Simulation summary

## Ho<sub>5</sub>Tl<sub>2</sub>Sb<sub>2</sub> (001) in Cmce, No. 64
r2SCAN results
surface energy γ: 1.0 J/m2